According to rev-vdW-DF2, splitting of CHC(C)C(CH3)CO* into co-products CCC(CH3)CO* and CH* on the (10-15) face of ruthenium (remark: not checked against measurements) has a reaction energy (each species adsorbed separately) of -0.32 eV.
At the r2SCAN+rVV10//rev-vdW-DF2 level, CH3CHOH(ads) → CH2CHOH(ads) + H(ads) on the Rh(111) surface (remark: not checked against measurements; the slab's lower magnetic state isn't used) shows a reaction energy (each species adsorbed separately) of -0.27 eV.
At the RPBE//rev-vdW-DF2 level, the decomposition of adsorbed SiCl3N(CH3)2 to adsorbed SiCl2N(CH3)2 and adsorbed Cl on silicon-terminated TiSi(210) (indexed with b < c < a) (remark: not checked against measurements) shows a reaction energy (each species adsorbed separately) of -1.00 eV.
According to optB88-vdW//rev-vdW-DF2, CH3CHCH2* → CH3CHCH* + H* on Al/Rh-terminated RhAl(110) (remark: not checked against measurements) has a reaction energy (each species adsorbed separately) of 0.26 eV.
At the rev-vdW-DF2//r2SCAN+rVV10 level, the reaction O-H* + Ru(PhEt)(Et-chd) → O-Ru(Et-chd)(PhEt·H)* (Ru(PhEt)(Et-chd) = (1-ethyl-1,4-cyclohexadiene)(ethylbenzene)ruthenium) on a-Ta2O5 (4.7 OH/nm²) (lateral cell area: 1.27 nm²) (remark: not checked against measurements; one patch of a glass that a learned potential made; the path runs on past a lower product; the slab has a lower form) shows a reaction energy (from the separated reactants to the adsorbed products) of -0.66 eV.
At the RPBE//rev-vdW-DF2 level, the reaction CH3C(CH3)N* → CH3C(CH2)N* + H* on Co/Si-terminated CoSi(100) (remark: not checked against measurements) shows a reaction energy (each species adsorbed separately) of 0.80 eV.
According to r2SCAN+rVV10//rev-vdW-DF2, Cl scission step SiClOC(CH3)(CHC(CH3)(O))* → SiOC(CH3)(CHC(CH3)(O))* + Cl* on the Si termination of NiSi2(111) (remark: not checked against measurements) has a reaction energy (each species adsorbed separately) of 0.02 eV.
According to r2SCAN on r2SCAN+rVV10 geometries, the reaction Si-CH3 + H2O → Si-OH + CH4 of one molecule with one Si-CH3 bond in amorphous SiC:H dielectric whose H atomic fraction is 42% (represented by Si40C44H60) (minimum over the sampled bonds of this type) (remark: the same calculation in r2SCAN+rVV10 missed its lab check on reaction energies; the glass is a bond-switching model) has a reaction energy (from the free gas and the empty glass, with the by-product removed to the gas, negative if favourable) of -1.47 eV.